{"compound": "gamma-VH2", "system": "neutral H monovacancy, periodic cell with 24 atoms", "method": "LDA", "mean density of states in a window of roughly ±0.4 eV centred on EF [states/eV per atom]": 0.480}
{"compound": "TiIrCo4", "space_group": "F-43m", "system": "Fe incorporated on the Co sublattice, sublattice concentration 1/16", "method": "rMS-RPBEl", "remark": "doubtful", "mean density of states in a window of roughly ±0.4 eV centred on EF [states/eV per atom]": 0.996, "near-EF spin polarization [%]": -51.29, "cell spin magnetic moment [μB]": 25.98, "maximum atom-resolved spin moment [μB]": 2.607}
{"compound": "Sc3InHf2N6", "space_group": "Pm", "system": "neutral Hf vacancy (site 2 of 2), 24-atom cell", "method": "HISS", "mean density of states in a window of roughly ±0.4 eV centred on EF [states/eV per atom]": 0.000}
{"compound": "LaAg6Al2", "space_group": "P4/mmm", "system": "Sn incorporated on the Al sublattice, sublattice concentration 1/8", "method": "vdW-DF3-opt1", "mean density of states in a window of roughly ±0.4 eV centred on EF [states/eV per atom]": 0.424}
{"compound": "La4Cu3S4O4", "space_group": "Fmm2", "system": "neutral O vacancy (site 1 of 2), 30-atom cell", "method": "r2SCAN+D3(BJ)", "mean density of states in a window of roughly ±0.4 eV centred on EF [states/eV per atom]": 0.007}
{"compound": "Zr3SeTe5", "space_group": "P3m1", "system": "neutral Te monovacancy (site 5 of 5), periodic cell with 36 atoms", "method": "r2SCAN+D3(BJ)", "mean density of states in a window of roughly ±0.4 eV centred on EF [states/eV per atom]": 0.346}
{"compound": "Ba2ZnGa3Al4", "space_group": "P-4m2", "system": "neutral Al monovacancy (site 2 of 3), periodic cell with 30 atoms", "method": "r2SCAN", "mean density of states in a window of roughly ±0.4 eV centred on EF [states/eV per atom]": 0.298}
{"compound": "B1 InAs", "system": "Hg incorporated on the In sublattice, sublattice concentration 1/16", "method": "r2SCAN", "mean density of states in a window of roughly ±0.4 eV centred on EF [states/eV per atom]": 0.494}
{"compound": "SnGe5C2", "space_group": "Cm", "system": "P incorporated on the C sublattice (next to 4 Ge), sublattice concentration 1/8", "method": "OFR2", "mean density of states in a window of roughly ±0.4 eV centred on EF [states/eV per atom]": 0.123}
{"compound": "Zr4InTe8", "space_group": "R-3m", "system": "neutral N at an interstitial site, periodic cell with 26 atoms", "method": "LDA", "mean density of states in a window of roughly ±0.4 eV centred on EF [states/eV per atom]": 0.350}
{"compound": "CoPd9Cu2", "space_group": "P4/mmm", "method": "N12", "remark": "not the ground state", "mean density of states in a window of roughly ±0.4 eV centred on EF [states/eV per atom]": 1.185, "near-EF spin polarization [%]": -27.67, "maximum atom-resolved spin moment [μB]": 1.942}
{"compound": "NbNi2", "space_group": "I4/mmm", "system": "neutral Ni monovacancy, periodic cell with 27 atoms", "method": "r2SCAN", "mean density of states in a window of roughly ±0.4 eV centred on EF [states/eV per atom]": 0.589}